Simulation summary

r2SCAN gives a (0001)-oriented surface of FeNiCuGe2 (space group P3m1, trigonal) (slab: large) an adsorption energy of H by r2SCAN of 0.39 eV. r2SCAN gives a (10-10)-oriented surface of La3CuGeSe7 (space group P63, hexagonal) an adsorption energy of whole H2 in r2SCAN of -0.14 eV. HSE06 gives olivine-type cadmium orthogermanate (space group Pnma, orthorhombic) a calculated least direct gap of 2.82 eV. r2SCAN predicts that Ba in dilute solid solution in Ti2CN (space group P4/mmm, tetragonal) has a heat of solution of Ba on Ti's site of 7.74 eV, a heat of solution of Ba on Ti's site at saturation of 8.01 eV and a change of volume by one atom of Ba on Ti's site of 20.9 Å³. r2SCAN gives a (10-10)-oriented surface of NbW4 (space group R-3m, rhombohedral) a work function of 4.1 eV. r2SCAN+rVV10 gives Sc2InSe4 (space group C2/m) a magnetic moment of 0.0 μB per atom. r2SCAN predicts that ordered W0.8125Mo0.1875 (space group Amm2, orthorhombic) has a shear modulus of 156 GPa and a Young's modulus of 400 GPa. r2SCAN predicts that Cu2HgGeTeSe3 (space group Cm, monoclinic) has a magnetic moment of 0.0 μB per atom. RPA, on RPBE's structures predicts that a (011)-oriented surface of NiPtGe2 (space group P21/m, monoclinic) (sites: 1) has an adsorption energy of H in the RPA of -0.29 eV. r2SCAN gives an interstitial O atom (O_{i}) in Fe3AlSi2 (space group P4/mmm, tetragonal) a binding energy of one added O atom of 0.78 eV, a volume that one added O atom takes up of 7.7 Å³ and a change of the cell's net moment with one O atom added of 0.00 μB. r2SCAN+rVV10 gives Ca3Pd2Ga9 (space group Immm, orthorhombic) a density of 6.27 g/cm³, an energy above competing phases of -5 meV/atom, a cohesive energy of 3.67 eV/atom and a states at Fermi level of 0.27 per eV per atom. r2SCAN gives the (110) surface of WSi (space group P4/nmm) (slab: large) an adsorption energy of C by r2SCAN of 1.50 eV, an adsorption energy of O by r2SCAN of -0.99 eV and an adsorption energy of C less that of O by r2SCAN of 2.487 eV. r2SCAN gives SrCuGe3 (space group Cmmm, orthorhombic) a formation energy of -0.3 eV per atom. r2SCAN predicts that Li2MgVSi5O13 (space group P-1, triclinic) has a formation energy of -2.8 eV per atom. r2SCAN+rVV10 gives a (001)-oriented surface of KSbP2S6 (space group P21, monoclinic) a surface energy of 0.3 J/m². r2SCAN with spin-orbit coupling gives Cu2CdSiSe4 (space group I-42m) a split-off energy of the valence edge in r2SCAN of 0.119 eV, a spin splitting at the valence edge in r2SCAN of 0.000 meV, a linear coefficient of the valence edge's spin splitting in r2SCAN of 0.01 eV Å, a share of Rashba's pattern in the valence edge's spins in r2SCAN of 0.00 % and a spin splitting at the conduction edge in r2SCAN of 0.000 meV. r2SCAN gives a (113)-oriented surface of NbGaSi (space group Fdd2, orthorhombic) a surface energy of 1.9 J/m². r2SCAN+rVV10 predicts that ordered Mg0.2Zn0.8O (space group P3m1, trigonal) has a magnetic moment of 0.0 μB per atom. r2SCAN predicts that Mg in dilute solid solution in Hf3Zr2N4 (space group C2/m, monoclinic) has a heat of solution of Mg of 1.06 eV, a heat of solution of Mg at saturation of 1.06 eV and a change of volume by one atom of Mg of -1.8 Å³. HSE06 gives Cu5O2(AsO4)2 (space group P-1) a calculated band gap of 3.3 eV. HSE06 gives sodium tetracyanoborate (NaBC4N4) (space group Fd-3m, cubic) a magnetic moment of 0.0 μB per atom. HSE06 predicts that Tb(CN2)F (space group Cmcm) has a formation energy of -1.7 eV per atom. r2SCAN predicts that melilite-type barium magnesium disilicate has a formation energy of -3.2 eV per atom. r2SCAN+rVV10 gives a (10-10)-oriented surface of wurtzite indium(III) nitride (space group P63mc, hexagonal) a surface energy of 1.6 J/m². r2SCAN+rVV10 gives SrPdGe3 (space group I4mm, tetragonal) a density of 6.71 g/cm³, an energy above competing phases of -23 meV/atom, a cohesive energy of 4.30 eV/atom and a states at Fermi level of 0.33 per eV per atom. r2SCAN predicts that a (110)-oriented surface of L21 Ni2TaGa (remark: on (110), with the saddle 0.67 eV below the gas) has a barrier to splitting gaseous NH3 in r2SCAN of 0.00 eV. PBEsol gives Nb5Pd4P4 (space group I4/m) a formation energy of -0.9 eV per atom. r2SCAN gives CuAlSiO4 (space group I-4, tetragonal) a volume of 12 Å³ per atom. RPBE gives Pd5Se2 (space group C2/c, monoclinic) (remark: +4.18 eV on another face) an adsorption energy of OOH by RPBE of 4.536 eV. r2SCAN gives sodium aluminium sulfate (NaAl(SO4)2) (space group C2/m, monoclinic) a formation energy of -2.0 eV per atom. r2SCAN+rVV10 predicts that ScNiSn (space group P-62m, hexagonal) has a formation energy of -0.7 eV per atom. PBEsol predicts that β-tantalum oxynitride has a bulk modulus of 290 GPa.